GW (G₀W₀@r²SCAN) run on GeSi2O6 [C2/c] finished: computed minimum vertical gap between the valence and conduction bands = 8.73 eV, QP renormalization factor Z_VBM = 0.81, Z(CBM) = 0.87, bandgap calculated with spin–orbit coupling (SOC) = 8.49 eV, computed smallest same-k valence-to-conduction gap with SOC = 8.73 eV